First-principles data

TiTa2Al9 (Fmmm), +1.5% biaxial strain in the (001) plane, other dimensions held by PET-OMat-S (machine-learned potential) → energy relative to the unstrained cell 6.817 meV/atom, mean in-plane stress, positive in tension 4.431 GPa
Cd2ZnS2Se (Imm2), -1.2% uniaxial strain along [010] by Stillinger-Weber (force field) → energy relative to the unstrained cell 1.015 meV/atom, uniaxial stress, positive in tension -1.105 GPa
ScIn3O6 (P-3m1), uniaxial [11-20] strain of -0.8% by SevenNet-0+D3(BJ) (machine-learned potential) → energy relative to the unstrained cell 0.310 meV/atom, uniaxial stress, positive in tension -0.927 GPa
W3MoS8 (Pmm2), -3.6% equibiaxial strain in (010), other strain components zero by GFN1-xTB (tight binding) → energy relative to the unstrained cell 34.28 meV/atom, mean in-plane stress, positive in tension -9.600 GPa
rutile stannic oxide (P42/mnm), under biaxial strain of +3% in the (001) plane by DFT-LDA (remark: doubtful) → energy relative to the unstrained cell 18.94 meV/atom
tetragonal Ruddlesden-Popper Sr3Hf2O7, uniaxial [110] strain of -1% by SevenNet-l3i5 (machine-learned potential) → energy relative to the unstrained cell 0.870 meV/atom, uniaxial stress, positive in tension -1.860 GPa
In4Ga2Se5S, two-dimensional structure, -0.75% in-plane biaxial strain by MACE-MPA-0 (machine-learned potential) → energy relative to the unstrained cell 0.962 meV/atom, mean in-plane stress, positive in tension -0.611 N/m
ScInGaN3 (Cm), +0.8% biaxial strain in the (100) plane by PET-OMAD-S (machine-learned potential) → energy relative to the unstrained cell 1.329 meV/atom, mean in-plane stress, positive in tension 1.916 GPa